Compound & Space group & Method & Result \\
\hline
NbWGe2Si2 & P4mm & PET-OMAD-S (machine-learned potential) & C44 138.7 GPa; ν_H 0.206; longitudinal sound velocity v_l (polycrystalline) 6.136 km s⁻¹; transverse acoustic velocity v_T in polycrystalline form 3.734 km s⁻¹; elastic-constant Debye temperature T_D 501.9 K \\
Cd2Ge2AsP2Sb & C2 & PET-OMat-S (machine-learned potential) & mean atomic volume 26.1 Å3/atom \\
Ca3Mn2O5 & Immm & PBEsol+DMFT & max. long-lived d moment (PM state) 4.210 μ_B; instantaneous d-shell moment (maximum over sites) 4.307 μ_B \\
Mg5SSe4 & R3m & SevenNet-l3i5+D3(BJ) (machine-learned potential) & C44 12.94 GPa; ν_H 0.360; longitudinal sound velocity v_l (polycrystalline) 4.749 km s⁻¹; transverse acoustic velocity v_T in polycrystalline form 2.222 km s⁻¹; elastic-constant Debye temperature T_D 254.3 K \\